| Formula | Space group | System | Functional | Remark | Result |
|---|---|---|---|---|---|
| HfO₂(1̄11) (monoclinic, hydroxylated, 2.3 terminal OH nm⁻² + 2.3 bridging OH nm⁻²) | - | C atom (bonded to 2 H, O and C) of intact adsorbed BuOH, surface coverage 0.76 nm⁻² | PBEsol ΔSCF on r2SCAN+rVV10 geometries | its lab check passed, but had no case like this | C 1s core-electron binding energy (CEBE) from the adsorbate-free substrate's vacuum level on a scale anchored to one measured line 291.76 eV |
| RuAl | Pm-3m | free-standing 0.75 nm thick (100) film, 5 atomic layers, both faces Al-terminated, with 5.6 N atoms/nm² adsorbed in an ordered layer on the top face | PBEsol on rescaled r2SCAN geometries | not checked against measurements | energy of adsorption per nitrogen atom from 1/2 N₂, negative when bound, neglecting zero-point vibrations -0.07 eV |
| NH/TiN(100), clean surface | - | associative (non-dissociative) adsorption at 0.86 nm⁻² | vdW-DF2 | a bond of the surface opens | shortest bond from adsorbate N to surface Ti 1.73 Å |
| a-SiO₂ (4.1 OH/nm²) | - | dichlorobis(cyclopentadienyl)hafnium adsorbed on a full inhibitor layer of bis(dimethylamino)dimethylsilane (bound by SiMe2(NMe2)2 + H* → SiC4H12N* + C2H7N; 2.1 per nm²), cell footprint 1.45 nm² | transition-state theory on ωB97M-V//r2SCAN+rVV10 | not checked against measurements; one patch of a glass that a learned potential made; the slab has a lower form; with estimated vibrations | activation energy of non-dissociative desorption at 250 °C (Arrhenius) 0.88 eV; log10 of the rate constant for non-dissociative desorption in s⁻¹ at 150 °C 7.2; log10 of the rate constant for non-dissociative desorption in s⁻¹ at 250 °C 9.2; log10 of the rate constant for non-dissociative desorption in s⁻¹ at 350 °C 10.5 |
| gaseous HfCl(OMe)2 | - | name: chlorodimethoxohafnium | ωB97M-V//ωB97X-D3(BJ) | - | Hf 5d character of the vertically ionized orbital 56 %; Hf 6s character of the vertically ionized orbital 38 %; proportion of the orbital losing an electron on vertical ionization that is not described by the free atoms' occupied shells 6 %; hole-orbital RMS radius (vertical ionisation) 1.7 Å |
| aluminum | Fm3̄m | cleavage through a sheet of interstitial C in the (111) plane, Γ_C = 3.63 nm⁻² (1 per 4 primitive 2D cells), cell charge q = 0, cleaved between atomic planes spaced by 2.30 Å | DFT-r2SCAN | - | tensile stress across the cleavage plane when rigidly opened by 2.2 Å 3.05 GPa |
| Sn_Mo point defect in suspended monolayer 2H-MoSe₂ | - | - | DFT-HSE06 | a lower bound, as the guest's own compounds aren't counted; not checked against measurements | neutral defect formation energy under Mo-rich conditions, with μ_Sn referenced to α-Sn 4.67 eV; neutral defect formation energy under Se-rich conditions, with μ_Sn referenced to α-Sn 2.36 eV |
| an isolated pair of neutral Li and Ge atoms | - | lowest electronic state found, positive if the Ge end is positive | scalar-relativistic r2SCAN | - | dipole moment with the atoms 1.3 Å apart -1.83 D; dipole moment with the atoms 1.4 Å apart -1.97 D; dipole moment with the atoms 1.5 Å apart -3.42 D; dipole moment with the atoms 1.6 Å apart -3.77 D; dipole moment with the atoms 1.8 Å apart -4.31 D; dipole moment with the atoms 2 Å apart -4.82 D |